With HSE06, we obtain for a Si vacancy near the SiO2/4H-SiC(11-20) interface (2.3 Å inside the 4H-SiC as measured from interface 1, site with 4 bonds to C) (remark: one site in one model; the defect moves or rebonds away from this site; its rebonding leaves an atom further out short of a bond) a net spin moment (charge state +1) of 1 μB, a shortest distance across the vacancy, C-C (charge state +1) of 1.53 Å and a largest Hirshfeld spin of one atom, on C (charge state +1) of 0.47 μB.